Computed values

Formula; Space group; System; Functional; Remark; Result; observed
D019 YMg3; -; substitutional Al on the Mg site, 1 in every 18 substituted; DFT-r2SCAN; -; "unit-cell parameter a 6.646 Å; unit-cell parameter c 5.128 Å; average of the 12 shortest interatomic distances from the doping site 3.231 Å; per-atom volume change ΔV/V_0 -1.700 %"; -
Sc3SnO; P4/mbm; (100) surface, 6.2 Å film; DFT-r2SCAN; -; E_vac − E_F 2.67 eV; -
GaLaSrO4(100) slab; I4mm, No. 107; d_slab = 7.7 Å; DFT-PBEsol; -; E_vac − E_VBM 4.63 eV; -
PtSbSe; P213; (001) surface, 12.7 Å film; MACE-MPA-0 (machine-learned potential); -; γ_surf 0.44 J m⁻²; -
ScRa2SbO6; Fm-3m, No. 225; substitutional Se on the O site, dopant: Se, 4.17%; DFT-HSE06; -; "average of the 2 shortest interatomic distances from the doping site 2.433 Å; per-atom volume change ΔV/V_0 5.205 %"; -
TiMgN2; Pnma, No. 62; -; DFT-HSE06; -; calculated energy gap 1.67 eV; -
Ni2Co; I4_1/amd, No. 141; -; BEEF-vdW; -; net magnetic moment μ 1.00 Bohr magnetons per atom; -
NaCoNi2O6; C2/m; (100) surface, 9.3 Å film; HSE12s; -; calculated energy gap 1.88 eV; -
tetragonal scheelite VBiO4; I4_1/a, No. 88; substitutional Ag on the vanadium site, 1 in every 4 substituted; DFT-PBEsol; -; substitution energy 11.14 eV; -
chalcopyrite GaAgS2; I-42d, No. 122; substitutional In on the Ga site, 1 in every 8 substituted; RS-DDH; -; "calculated largest energy gap near the Fermi level 2.205 eV; calculated energy separation between the highest filled and lowest empty states 2.205 eV"; undoped GaAgS2 (chalcopyrite, I-42d): band gap 2.64 eV (298 K, direct)
Sn2Zr3Sc; P-4m2, No. 115; neutral C in an interstitial position, calculated in a cell of 24 atoms; DFT-r2SCAN; -; average DOS within approximately ±0.4 eV of the Fermi level 0.683 states/eV per atom; -
PdCoTi4(101) slab; P4/mmm, No. 123; d_slab = 11.4 Å; r2SCAN+rVV10; -; "average DOS within approximately ±0.2 eV of the Fermi level 0.820 states/eV per atom; spin polarization near E_F 10.50 %; maximum local spin moment 1.234 μB"; -
Ir3Zn; P-6m2; (11-20) surface, 6.8 Å film; DFT-PBEsol; -; E_vac − E_F 4.74 eV; -
Sn2V2S5Se3; Cm, No. 8; -; SevenNet-0 (machine-learned potential); doubtful: it includes the strain energy of another functional's geometry; formation energy from the elements -0.56 eV per atom; -
ordered In0.6Ga0.4As(100) slab; C2, No. 5; d_slab = 18.7 Å; DFT-r2SCAN; -; E_vac − E_VBM 4.63 eV; -
Pb7Se3Te4; P1; neutral Te vacancy (site 1 of 4), 42-atom cell, from the pure elements; vdW-DF3-opt1; doubtful: it includes the strain energy of another functional's geometry; formation energy E_f 2.22 eV; -